Simulation summary

KVCl3 (space group P63/mmc, hexagonal) by r²SCAN+rVV10 => max. atomic moment 2.35 Bohr magnetons, magnetization 0.00 T, lowest energy among non-FM spin configurations, referenced to FM -178 meV per magnetic atom
WMn2B2 (space group Pmc21, orthorhombic) by r2SCAN => magnetization M 0.87 μB per atom
NaEuSnBi (space group Amm2, orthorhombic) by r2SCAN => volume per atom 32.3 Å³ per atom
SiO(SO4) (space group I212121) by r2SCAN => ΔHf -1.93 eV per atom